First-principles data

crystal, symmetry, case, method, remark, result
RbSbS₂, "P-1, no. 2", "chlorine dopant on a sulfur site (site 1 of 4), 1 in 16", EV93, -, total spin moment ms of the cell 1.012 μB; maximum spin magnetic moment on a single atom 0.316 μB
PbAgBi, "Cmc2₁, no. 36", -, DFT (PBEsol), -, unit-cell edge length a 4.885 Å; b 8.393 Å; lattice parameter c 7.943 Å; mass density 10.69 g/cm³; nearest-neighbor distance averaged over all atoms 2.968 Å; mean bond length at the Pb site for 14-fold coordination 3.549 Å
(110) Au₂AgZn surface, "P4/mmm, no. 123", 4.2 Å film, BEEF-vdW, doubtful: it includes the strain energy of another functional's geometry, surface energy 0.69 J/m²
(110) MgGa surface, "Cmcm, no. 63", 11.0 Å film, HSE06 hybrid DFT, doubtful, electronic DOS in a window of about ±0.2 eV centered on the Fermi energy 0.164 states/eV per atom